DFT results

Within a collision-limit estimate on ωB97M-V//PBE0-D3(BJ), the gas-phase reaction [W(OH)5]2 → 2 W(OH)5 (remark: not checked against measurements; a ground state's spin is unsure) is found to have a log10 of an upper bound on the high-pressure rate constant in s⁻¹ (200 °C) of 8.3, a log10 of an upper bound on the high-pressure rate constant in s⁻¹ (300 °C) of 10.4 and a log10 of an upper bound on the high-pressure rate constant in s⁻¹ (400 °C) of 11.9. Within a collision-limit estimate on ωB97M-V//PBE0-D3(BJ), the gas-phase reaction AlCl2(NEtMe) → AlCl2 + NEtMe (remark: not checked against measurements) is found to have a log10 of an upper bound on the high-pressure rate constant in s⁻¹ (200 °C) of -23.6, a log10 of an upper bound on the high-pressure rate constant in s⁻¹ (300 °C) of -16.1 and a log10 of an upper bound on the high-pressure rate constant in s⁻¹ (400 °C) of -10.8. the gas-phase reaction [InMe]2 → 2 InMe was studied in a collision-limit estimate on CCSD(T)//PBE0-D3(BJ) (remark: not checked against measurements; at the collision or kT/h limit), where its log10 of an upper bound on the high-pressure rate constant in s⁻¹ (200 °C) equals 13.0, its log10 of an upper bound on the high-pressure rate constant in s⁻¹ (300 °C) equals 13.1 and its log10 of an upper bound on the high-pressure rate constant in s⁻¹ (400 °C) equals 13.1. the gas-phase reaction Zr(NMe2)3(hfac) → Zr(NMe2)3 + hfac (hfac: hexafluoroacetylacetonato) was studied in a collision-limit estimate on ωB97M(2)//PBE0-D3(BJ) (remark: not checked against measurements), where its log10 of an upper bound on the high-pressure rate constant in s⁻¹ (200 °C) equals -38.4, its log10 of an upper bound on the high-pressure rate constant in s⁻¹ (300 °C) equals -28.0 and its log10 of an upper bound on the high-pressure rate constant in s⁻¹ (400 °C) equals -20.7. the gas-phase reaction Se(NHMe)2 → Se(NHMe) + NHMe was studied in a collision-limit estimate on ωB97M-V//PBE0-D3(BJ) (remark: not checked against measurements), where its log10 of an upper bound on the high-pressure rate constant in s⁻¹ (200 °C) equals -3.1, its log10 of an upper bound on the high-pressure rate constant in s⁻¹ (300 °C) equals 0.8 and its log10 of an upper bound on the high-pressure rate constant in s⁻¹ (400 °C) equals 3.6. Within a collision-limit estimate on r2SCAN-D4//PBE0-D3(BJ), the gas-phase reaction WMe6 → WMe5 + Me (remark: not checked against measurements) is found to have a log10 of an upper bound on the high-pressure rate constant in s⁻¹ (200 °C) of 4.5, a log10 of an upper bound on the high-pressure rate constant in s⁻¹ (300 °C) of 7.1 and a log10 of an upper bound on the high-pressure rate constant in s⁻¹ (400 °C) of 8.9. Within a collision-limit estimate on ωB97M-V//PBE0-D3(BJ), the gas-phase reaction Ti(NMe2)(OiPr)3 → Ti(OiPr)3 + NMe2 (remark: not checked against measurements) is found to have a log10 of an upper bound on the high-pressure rate constant in s⁻¹ (200 °C) of -10.2, a log10 of an upper bound on the high-pressure rate constant in s⁻¹ (300 °C) of -4.7 and a log10 of an upper bound on the high-pressure rate constant in s⁻¹ (400 °C) of -0.9. Within a collision-limit estimate on r2SCAN-D4//PBE0-D3(BJ), the gas-phase reaction WCp2H2 → WCp2H + H (remark: not checked against measurements) is found to have a log10 of an upper bound on the high-pressure rate constant in s⁻¹ (200 °C) of -16.4, a log10 of an upper bound on the high-pressure rate constant in s⁻¹ (300 °C) of -10.6 and a log10 of an upper bound on the high-pressure rate constant in s⁻¹ (400 °C) of -6.4. Within a collision-limit estimate on CCSD(T)//PBE0-D3(BJ), the gas-phase reaction Li(EtCp) → Li + EtCp (remark: not checked against measurements) is found to have a log10 of an upper bound on the high-pressure rate constant in s⁻¹ (200 °C) of -21.0, a log10 of an upper bound on the high-pressure rate constant in s⁻¹ (300 °C) of -14.3 and a log10 of an upper bound on the high-pressure rate constant in s⁻¹ (400 °C) of -9.6. the gas-phase reaction Nb(NtBu)(OtBu)3 → Nb(NtBu)(OtBu)2 + OtBu was studied in a collision-limit estimate on ωB97M-V//PBE0-D3(BJ) (remark: not checked against measurements), where its log10 of an upper bound on the high-pressure rate constant in s⁻¹ (200 °C) equals -28.6, its log10 of an upper bound on the high-pressure rate constant in s⁻¹ (300 °C) equals -19.8 and its log10 of an upper bound on the high-pressure rate constant in s⁻¹ (400 °C) equals -13.6. the gas-phase reaction [BiI3]2 → 2 BiI3 was studied in a collision-limit estimate on ωB97M(2)//PBE0-D3(BJ) (remark: not checked against measurements; at the collision or kT/h limit), where its log10 of an upper bound on the high-pressure rate constant in s⁻¹ (200 °C) equals 13.0. Within a collision-limit estimate on ωB97M(2)//PBE0-D3(BJ), the gas-phase reaction Sb(OH)2 → Sb(OH) + OH (remark: not checked against measurements) is found to have a log10 of an upper bound on the high-pressure rate constant in s⁻¹ (200 °C) of -20.5, a log10 of an upper bound on the high-pressure rate constant in s⁻¹ (300 °C) of -14.0 and a log10 of an upper bound on the high-pressure rate constant in s⁻¹ (400 °C) of -9.5. the gas-phase reaction TiF3 → TiF2 + F was studied in a collision-limit estimate on r2SCAN-D4//PBE0-D3(BJ) (remark: not checked against measurements), where its log10 of an upper bound on the high-pressure rate constant in s⁻¹ (200 °C) equals -51.8, its log10 of an upper bound on the high-pressure rate constant in s⁻¹ (300 °C) equals -39.8 and its log10 of an upper bound on the high-pressure rate constant in s⁻¹ (400 °C) equals -31.3. the gas-phase reaction [MoF5]2 → 2 MoF5 was studied in a collision-limit estimate on r2SCAN-D4//PBE0-D3(BJ) (remark: not checked against measurements; a ground state's spin is unsure), where its log10 of an upper bound on the high-pressure rate constant in s⁻¹ (200 °C) equals 7.4, its log10 of an upper bound on the high-pressure rate constant in s⁻¹ (300 °C) equals 9.6 and its log10 of an upper bound on the high-pressure rate constant in s⁻¹ (400 °C) equals 11.1. the gas-phase reaction SbCl2(SH) → SbCl2 + SH was studied in a collision-limit estimate on CCSD(T)//PBE0-D3(BJ) (remark: not checked against measurements), where its log10 of an upper bound on the high-pressure rate constant in s⁻¹ (200 °C) equals -10.0, its log10 of an upper bound on the high-pressure rate constant in s⁻¹ (300 °C) equals -5.2 and its log10 of an upper bound on the high-pressure rate constant in s⁻¹ (400 °C) equals -1.9. the gas-phase reaction SnHMe3 → SnHMe2 + Me was studied in a collision-limit estimate on r2SCAN-D4//PBE0-D3(BJ) (remark: not checked against measurements), where its log10 of an upper bound on the high-pressure rate constant in s⁻¹ (200 °C) equals -10.7, its log10 of an upper bound on the high-pressure rate constant in s⁻¹ (300 °C) equals -5.6 and its log10 of an upper bound on the high-pressure rate constant in s⁻¹ (400 °C) equals -2.0.